- an interstitial O2 molecule in amorphous In-Ga-Zn oxide (In:Ga:Zn = 2:3:1): hybrid DFT (HSE06) (remark: a learned potential made the glass; not checked against measurements, and a related check on crystals missed) standard deviation over sites beside voids of the transition level (0/-2) 0.16 eV, standard deviation over sites beside voids of the transition level (0/-1) 0.23 eV, standard deviation over sites beside voids of the transition level (-1/-2) 0.26 eV
- OH-terminated α-quartz SiO2(0001) (9.7 geminal OH per nm²) after uptake of 1.4 HF per nm², removal of one surface atom as H2O(g), 1.44 nm² cell: rev-vdW-DF2//r2SCAN+rVV10 (remark: not checked against measurements; an upper bound) removal energy (at the easiest site found, with any ligands taken from the surface) 0.65 eV
- gas-phase reaction SbEt3 + NH3 → SbEt2(NH2) + C2H6: r2SCAN-D4//PBE0-D3(BJ) (remark: not checked against measurements) reaction enthalpy at 298 K -19.2 kJ/mol
- gas-phase dissociative electron attachment e⁻ + Al(MeCp) → Al⁻ + MeCp: PBE0-D3(BJ)//ωB97X-D3(BJ) (remark: not checked against measurements) thermochemical threshold energy at 0 K 3.37 eV
- Σ21 [-111] symmetric tilt grain boundary with a (541) boundary plane in fcc iridium: DFT (PBEsol) (remark: not checked against measurements; the work of separation may be too high; may not be converged) work of separation 4.72 J/m²
- bilayer of WSSe (S-W-Se from the bottom) on WSSe (Se-W-S from the bottom) in AbA CbC stacking, sites lettered from the bottom, anions in capitals: rev-vdW-DF2 with spin-orbit coupling (remark: not checked against measurements) theoretical band gap 1.06 eV
- amorphous In-Ga-Zn oxide (In:Ga:Zn = 5:1:3), O atom (bonded to 3 In and 1 Zn; 3.02 Å from the defect) at interstitial H (charge -1; as a hydroxyl; nearest metals Zn at 2.4 Å, In at 2.6 Å, In at 2.7 Å, In at 2.7 Å and In at 2.8 Å): DFT (r2SCAN) (remark: such values missed their lab check; a learned potential made the glass; it may ionize in a larger cell; metals trap two of the electrons, and in HSE06 such forms are almost never as stable as charge +1) quadrupole coupling C_Q of ¹⁷O 1.60 MHz, field-gradient asymmetry η 0.60
- CNH(ads) → CN(ads) + H(ads) on NiSi(010) (Ni/Si termination, b < a < c): rev-vdW-DF2 N-H distance in the transition state (breaking bond) 1.42 Å, magnitude of the transition state's imaginary frequency (rigid slab) 1337 cm-1, net Bader charge on the adsorbate in the transition state -1.56 e, zero-point correction to the forward barrier -0.18 eV
- zinc blende GaN with Mg on 25% of the cation sites and Si on 25% of the cation sites, stress-free, one quasi-random Ga24Mg12Si12N48 cell: DFT (r2SCAN) (remark: not checked against measurements) lattice constant a 4.456 Å
- Co/Si-terminated CoSi(100) with adsorbed H2O: optB88-vdW//rev-vdW-DF2 (remark: the same calculation in rev-vdW-DF2 missed its lab check on binding energies) harmonic free energy of adsorption at 10 Pa (200 °C) 0.45 eV, harmonic free energy of adsorption at 10 Pa (300 °C) 0.67 eV, harmonic free energy of adsorption at 10 Pa (400 °C) 0.88 eV
- clean Cu(111) surface, ethanethiol adsorbed, 0.88 nm² cell: r2SCAN+rVV10 change in the cell's dipole moment on adsorption (positive if its positive end points outward) 0.53 e Å, change in work function on adsorption -1.07 eV, zero-point correction to the adsorption energy 0.02 eV, harmonic entropy of adsorption (250 °C, 1 bar) -154 J/(mol K)
- a-In–Ga–Zn–O with cation ratio In:Ga:Zn = 1:1:4, Zn atom (bonded to 6 O; to 4 O without the defect; 2.66 Å from the defect) at interstitial H (charge -1; as a hydroxyl; nearest metals Zn at 2.2 Å, Zn at 2.7 Å, In at 2.7 Å, Zn at 2.7 Å and Zn at 2.8 Å): HSE06 on r2SCAN geometries (remark: such values missed their lab check; a learned potential made the glass; it may ionize in a larger cell; metals trap two of the electrons, and in HSE06 such forms are almost never as stable as charge +1; the sign means little, as η is near 1) quadrupole coupling C_Q of ⁶⁷Zn 23.7 MHz
- unsupported w-AlN(10-10) film (P6_3mc, 6 cation layers), 2×1 cell, with 2 NH3 taken up on each face per 31 Å² cell: r2SCAN+rVV10 (remark: not checked against measurements) surface stress along the cell's 6.20 Å edge (positive if tensile) -0.85 N/m, surface stress perpendicular to the cell's 6.20 Å edge (positive if tensile) -1.10 N/m, magnitude of the shear surface stress along the cell's 6.20 Å edge 0.00 N/m
- the gas-phase reaction Hf(NMe2)3(OSiH3) → Hf(NMe2)2(OSiH3) + NMe2: a collision-limit estimate on PBE0-D3(BJ) (remark: not checked against measurements) log10 of an upper bound on the high-pressure rate constant in s⁻¹ (200 °C) -21.0, log10 of an upper bound on the high-pressure rate constant in s⁻¹ (300 °C) -13.8, log10 of an upper bound on the high-pressure rate constant in s⁻¹ (400 °C) -8.7
- indium arsenide (InAs), O incorporated on the As sublattice, charge +1, no free-carrier scattering, 1e20 defects/cm³: HSE06 (partly with r2SCAN force constants) + T-matrix and Boltzmann transport (remark: the same calculation in r2SCAN missed its lab check on dopants that give free carriers) lattice thermal conductivity at 300 K (with only the defect's mass change) 24.5 W/(m K)
- borophosphosilicate glass with three B and two P to 14 Si (modelled as Si28B6P4O75), reaction Si-O + H2O → Si-OH + H-O of one molecule with one Si-O bond, lowest found in a search over such bonds: r2SCAN on r2SCAN+rVV10 geometries (remark: the same calculation in r2SCAN+rVV10 missed its lab check on reaction energies; the glass is a bond-switching model) reaction energy (from the free gas and the empty glass, negative if favourable) -0.54 eV
- a (100) superlattice of rutile TiO2 and SiO2, 2 and 1 cation planes in turn, stress-free, space group Pnnm: DD-PBE0 on r2SCAN+rVV10 geometries (remark: not checked against measurements) theoretical band gap 3.20 eV
- wurtzite GaN (P63mc), Ca on Ga's site: hybrid DFT (HSE06) (remark: a charge may not be stable; a lower state may be missing; a further charge may be stable; not checked against measurements) highest stable charge 1 e, lowest stable charge -1 e
- dual cation-doped m-ZrO2 (P21/c) with Al on 6.25% and Gd on 6.25% of cation sites and charge-compensating vacancies on 3.12% of O sites, stress-free, one quasi-random Zr28Al2Gd2O62 cell: r2SCAN+rVV10 (remark: not checked against measurements; a more distorted form of the stress-free polar phase is lower) energy relative to the polar Pca21 phase -33.5 meV per formula unit
- TiN(111), with a full layer of O in the places of the next N, and H on one O in three versus methylated amorphous SiO2 (a model of SiOCH), with 2.8 Si-CH3 and 1.4 OH per nm², initial uptake of bis(ethylcyclopentadienyl)ruthenium after the inhibitor acetic acid (100 Pa; a layer with a one-molecule gap in each cell wherever it stays, which leaves SiOCH with none), precursor at 10 Pa: transition-state theory on r2SCAN+rVV10 (no better than guessing on published processes) (remark: this method missed its lab check on sticking probabilities; first steps on ideal surfaces, not a film's selectivity; one patch of a glass that a learned potential made; the slab may have a lower form; this approach missed its lab check on selectivity; uptake on SiOCH may be too high; uptake on oxidised TiN is rough) log10 of the uptake rate on oxidised TiN over that on SiOCH (250 °C) 4.3, log10 of the uptake rate on oxidised TiN over that on SiOCH (350 °C) 2.8
- gas-phase reaction SiH2I2 → SiHI2 + H: a collision-limit estimate on CCSD(T)//PBE0-D3(BJ) (remark: not checked against measurements) log10 of an upper bound on the high-pressure rate constant in s⁻¹ (200 °C) -23.1, log10 of an upper bound on the high-pressure rate constant in s⁻¹ (300 °C) -16.1, log10 of an upper bound on the high-pressure rate constant in s⁻¹ (400 °C) -11.1
- Ga(C5H11N)Cl3(s) (C5H11N = C1CCNCC1 in SMILES notation), molecular crystal, space group P-1, 2 formula units per primitive cell: rev-vdW-DF2 (remark: this method missed its lab check on differences between like compounds; melting and decomposition are ignored; this method overstates metal-organics' vapor pressures, on average over tenfold; this functional's sublimation energies depend on the pseudopotentials) log10 of the vapor pressure in Pa (25 °C) -4.3, log10 of the vapor pressure in Pa (125 °C) 0.6, log10 of the vapor pressure in Pa (175 °C) 2.2, log10 of the vapor pressure in Pa (225 °C) 3.5, sublimation temperature at a vapor pressure of 1 Torr 445 K
- initially bare Ru(0001), after adsorbing 15.9 O per nm², 0.76 nm² cell: rev-vdW-DF2//r2SCAN+rVV10 (remark: r2SCAN+rVV10 missed its lab check on level shifts) work function 6.47 eV, change in work function from the unmodified surface 1.24 eV
- H_i in low-density a-InGaZnO4 (ρ = 5.53 g/cm³), charge -1, as a hydroxyl whose O is bonded to Ga at 1.92 Å, Ga at 1.92 Å, with the next O 1.97 Å from H: DFT (r2SCAN) (remark: a learned potential made the glass; this method's wavenumbers just missed their lab check) harmonic O-H stretch wavenumber 3416 cm-1, O-H bond length 0.983 Å, Bader charge of H 0.62 e